First-principles data

GGA-PBEsol predicts that Mo$_2$Co$_2$NiSi$_4$(11$\bar{2}$0) (space group P3m1) (7.5 Å film) has an average nearest-neighbour interatomic distance of 2.293 Å, a height difference between the highest and lowest nuclei in the film of 5.880 Å and a minimum interatomic distance of 2.240 Å.
GGA-PBEsol predicts that Li$_4$C$_2$PN$_3$(110) (space group Amm2) (4.0 Å film) has an average nearest-neighbour interatomic distance of 1.574 Å, a height difference between the highest and lowest nuclei in the film of 3.849 Å and a minimum interatomic distance of 1.218 Å.
GGA-PBE predicts that the (001) surface of VW2Si6 (space group Fmmm) (6.8 Å film) has an average nearest-neighbour interatomic distance of 2.517 Å, a height difference between the highest and lowest nuclei in the film of 4.624 Å and a minimum interatomic distance of 2.495 Å.
GGA-PBE gives Ni$_3$Ga$_4$(001) (space group C2/m) (9.3 Å film) an average nearest-neighbour interatomic distance of 2.410 Å, a height difference between the highest and lowest nuclei in the film of 7.542 Å and a minimum interatomic distance of 2.380 Å.
PBE+D3(BJ) gives an atomically thin sheet of SbTaSe$_4$ (space group Cm) (3 layers) an average nearest-neighbour interatomic distance of 2.616 Å, a thickness between the outermost atoms of 15.83 Å and an average interlayer distance d of 6.195 Å.
GGA-PBE gives TaNbAsP(010) (space group Imm2) (6.8 Å film) an average nearest-neighbour interatomic distance of 2.522 Å, a height difference between the highest and lowest nuclei in the film of 5.643 Å and a minimum interatomic distance of 2.475 Å.
GGA-PBEsol gives rock-salt SrTe(110) (space group Fm$\bar{3}$m) (4.7 Å film) an average nearest-neighbour interatomic distance of 3.144 Å, a height difference between the highest and lowest nuclei in the film of 2.563 Å and a minimum interatomic distance of 3.144 Å.
GGA-PBEsol predicts that In$_2$BSb$_3$(100) (space group Imm2) (8.4 Å film) has an average nearest-neighbour interatomic distance of 2.446 Å, a height difference between the highest and lowest nuclei in the film of 7.027 Å and a minimum interatomic distance of 2.235 Å.
GGA-PBEsol predicts that vacancy-ordered double perovskite Cs$_2$SnCl$_6$(110) (7.3 Å film) has an average nearest-neighbour interatomic distance of 2.679 Å, a height difference between the highest and lowest nuclei in the film of 6.931 Å and a minimum interatomic distance of 2.419 Å.
GGA-PBE gives Pb$_6$S$_5$Se(100) (space group C2/m) (12.8 Å film) an average nearest-neighbour interatomic distance of 2.786 Å, a height difference between the highest and lowest nuclei in the film of 10.90 Å and a minimum interatomic distance of 2.750 Å.
GGA-PBE predicts that Pd$_5$Cu$_2$(100) (space group C2/m) (10.9 Å film) has an average nearest-neighbour interatomic distance of 2.628 Å, a height difference between the highest and lowest nuclei in the film of 9.802 Å and a minimum interatomic distance of 2.608 Å.
GGA-PBEsol gives BGaAlSb$_3$(11$\bar{2}$0) (space group P3m1) (6.2 Å film) an average nearest-neighbour interatomic distance of 2.380 Å, a height difference between the highest and lowest nuclei in the film of 5.165 Å and a minimum interatomic distance of 1.684 Å.
r²SCAN predicts that the (100) surface of PdNiGe2 (space group Pmn21) (3.5 Å film) has an average nearest-neighbour interatomic distance of 2.444 Å, a height difference between the highest and lowest nuclei in the film of 2.648 Å and a minimum interatomic distance of 2.444 Å.
GGA-PBE gives PtNi$_3$(110) (space group C2/m) (8.8 Å film) an average nearest-neighbour interatomic distance of 2.467 Å, a height difference between the highest and lowest nuclei in the film of 7.492 Å and a minimum interatomic distance of 2.417 Å.
PBE+D3(BJ) predicts that an atomically thin sheet of Hf$_2$ZrSe$_5$Te (space group Cm) (2 layers) has an average nearest-neighbour interatomic distance of 2.684 Å, a thickness between the outermost atoms of 9.705 Å and an average interlayer distance d of 6.226 Å.
GGA-PBE gives the (11-20) surface of Al2O3 (space group R3m) (7.6 Å film) an average nearest-neighbour interatomic distance of 1.806 Å, a height difference between the highest and lowest nuclei in the film of 7.290 Å and a minimum interatomic distance of 1.713 Å.
r²SCAN predicts that IrAl$_3$(11$\bar{2}$0) (space group R$\bar{3}$m) (8.6 Å film) has an average nearest-neighbour interatomic distance of 2.567 Å, a height difference between the highest and lowest nuclei in the film of 7.193 Å and a minimum interatomic distance of 2.439 Å.
GGA-PBE predicts that LaNiBN(100) (space group P4/nmm) (7.5 Å film) has an average nearest-neighbour interatomic distance of 1.862 Å, a height difference between the highest and lowest nuclei in the film of 5.609 Å and a minimum interatomic distance of 1.384 Å.
GGA-PBE predicts that PtCuAl$_3$(11$\bar{2}$0) (space group P3m1) (8.5 Å film) has an average nearest-neighbour interatomic distance of 2.498 Å, a height difference between the highest and lowest nuclei in the film of 6.524 Å and a minimum interatomic distance of 2.462 Å.
GGA-PBEsol gives Ti$_2$CO(11$\bar{2}$0) (space group R$\bar{3}$m) (6.0 Å film) an average nearest-neighbour interatomic distance of 2.029 Å, a height difference between the highest and lowest nuclei in the film of 4.612 Å and a minimum interatomic distance of 1.994 Å.
GGA-PBE gives the (010) surface of SnGeO4 (space group P21/c) (9.4 Å film) an average nearest-neighbour interatomic distance of 1.910 Å, a height difference between the highest and lowest nuclei in the film of 9.105 Å and a minimum interatomic distance of 1.825 Å.
GGA-PBEsol gives the (100) surface of ZrCuSi2 (space group P4/nmm) (5.5 Å film) an average nearest-neighbour interatomic distance of 2.471 Å, a height difference between the highest and lowest nuclei in the film of 3.729 Å and a minimum interatomic distance of 2.303 Å.
GGA-PBE gives the (001) surface of rock-salt TiN (space group Fm-3m) (6.4 Å film) an average nearest-neighbour interatomic distance of 2.061 Å, a height difference between the highest and lowest nuclei in the film of 4.392 Å and a minimum interatomic distance of 1.992 Å.
GGA-PBEsol predicts that the (101) surface of CoNiSi4 (space group P4/mmm) (9.2 Å film) has an average nearest-neighbour interatomic distance of 2.288 Å, a height difference between the highest and lowest nuclei in the film of 7.619 Å and a minimum interatomic distance of 2.261 Å.
GGA-PBEsol gives MgFeF$_4$(010) (space group Cmmm) (3.4 Å film) an average nearest-neighbour interatomic distance of 1.966 Å, a height difference between the highest and lowest nuclei in the film of 2.635 Å and a minimum interatomic distance of 1.925 Å.
GGA-PBE gives Pb$_3$SSe$_2$(11$\bar{2}$0) (space group P$\bar{3}$m1) (4.3 Å film) an average nearest-neighbour interatomic distance of 2.790 Å, a height difference between the highest and lowest nuclei in the film of 2.003 Å and a minimum interatomic distance of 2.730 Å.
r²SCAN predicts that a (001)-cut slab of CsI (about 12 Å thick, with Rb for the outermost Cs) has an average nearest-neighbour interatomic distance of 3.761 Å, a thickness between the outermost atoms of 7.654 Å and a substituent–host nearest-neighbor distance in the film of 3.695 Å.
GGA-PBE predicts that Hf$_2$ZrCN$_2$(001) (space group I4/mmm) (20.8 Å film) has an average nearest-neighbour interatomic distance of 2.261 Å, a height difference between the highest and lowest nuclei in the film of 18.57 Å and a minimum interatomic distance of 2.166 Å.
r²SCAN gives MgZnO$_2$(010) (space group Cmmm) (3.9 Å film) an average nearest-neighbour interatomic distance of 1.902 Å, a height difference between the highest and lowest nuclei in the film of 2.712 Å and a minimum interatomic distance of 1.888 Å.
GGA-PBE gives PtNiSi$_2$(010) (space group Pmc2$_1$) (5.9 Å film) an average nearest-neighbour interatomic distance of 2.323 Å, a height difference between the highest and lowest nuclei in the film of 4.593 Å and a minimum interatomic distance of 2.296 Å.
GGA-PBE gives In$_2$AsSb(100) (space group Pmn2$_1$) (4.5 Å film) an average nearest-neighbour interatomic distance of 2.688 Å, a height difference between the highest and lowest nuclei in the film of 3.112 Å and a minimum interatomic distance of 2.630 Å.
GGA-PBE predicts that the (0001) surface of Rh2O3 (space group R-3c) (9.3 Å film) has an average nearest-neighbour interatomic distance of 1.987 Å, a height difference between the highest and lowest nuclei in the film of 8.040 Å and a minimum interatomic distance of 1.923 Å.